PBEsol run on C6Hf4MoNb (C2/m, #12) finished: volume = 11.6 Å³/atom
EAM (force field) run on AlTiW2 (Imm2, #44) (remark: doubtful: it relaxed to a cell whose proportions differ from the given one's by over 8%) finished: highest zone-centre vibration of the computed cell = 332.4 cm⁻¹
PBEsol run on ordered CaSe0.8Te0.2 (I4/m, #87), -1% biaxial strain in the (001) plane finished: theoretical band gap = 1.68 eV
PBEsol run on AlIn2Ir3 (P4/mmm, #123), +3.6% biaxial strain in the (001) plane, other dimensions held finished: lowest optical phonon at the zone centre (negative if imaginary) = 47.51 cm⁻¹
LDA run on Mg6SSe5 (C2/m) (remark: doubtful) finished: mean electron mass = 0.29 m_e
HISS run on HfNi6Sc3Zr2 (C2/m, #12), +2% biaxial strain in the (001) plane finished: volume = 16.2 Å³/atom
r2SCAN run on β-GaN, -2% biaxial strain in the (110) plane finished: density = 6.254 g/cm³, mean distance to the nearest neighbour = 1.926 Å, shortest distance from Ga to its first shell of neighbours = 1.926 Å, longest distance from Ga to its first shell of neighbours = 1.941 Å, strain normal to the (110) plane = 1.191 %; vs experimental value: unstrained GaN (zincblende, F-43m): density = 6.095 g/cm³
HSE06 run on PdPt5Ag2 (Immm) finished: theoretical band gap = 0.00 eV